According to HSE06, Cs2KCeCl6 (Fm-3m) has a theoretical band gap of 4.74 eV.
At the r²SCAN+rVV10 shifted to the HSE06 gap level, C6H6CeNO8S (No. 2) shows an optical absorption edge at 1 μm⁻¹ (direct transitions only) of 2.83 eV, a theoretical onset energy in excess of the band gap Eg of 0.01 eV, an optical absorption edge at 10 μm⁻¹ (direct transitions only) of 5.46 eV, a 589 nm absorption coefficient due to k-conserving transitions of 0.00 per μm and a theoretical maximum power conversion efficiency of a 0.5 μm thick solar cell from direct absorption of 3.9 %.